crystal; space group; system; observed; theory; remark; formation enthalpy [eV/atom]
Mg3BaS4; Pm-3m, cubic; -; -; PET-OMAD-S (machine-learned potential); -; -1.31
Mo2TaB6; R-3m, rhombohedral; -; -; DFT (PBEsol); -; -0.48
HfZrCN; P4/mmm, tetragonal; -; -; DFT (PBEsol); -; -1.48
B2 RuAl; Pm-3m; -; formation enthalpy = -120 kJ/mol; DFT (r2SCAN); -; -0.72
PbPd2La; P4/mmm, tetragonal; -; -; rSCAN; doubtful: it includes the strain energy of another functional's geometry; -0.59
AlCoRhTi; P4mm, tetragonal; -; -; DFT (PBEsol); -; -0.75
HgZn2S3; P3m1; -; -; DFT (PBEsol); -; -0.57
NbRh; P4/mmm; -; -; DFT (PBEsol); -; -0.43
ScInN2; P4/mmm; 1 + 1 superlattice; -; PET-OMat-S (machine-learned potential); -; -0.79
TiSiN; I-4m2; -; -; DFT-LDA; doubtful: it includes the strain energy of another functional's geometry; -1.00
Na4I3F; Pm-3m, cubic; -; -; DFT (r2SCAN); doubtful: it includes the strain energy of another functional's geometry; -1.73
ordered GaP0.5Sb0.5; R-3m, rhombohedral; -; -; DFT (PBEsol); -; -0.04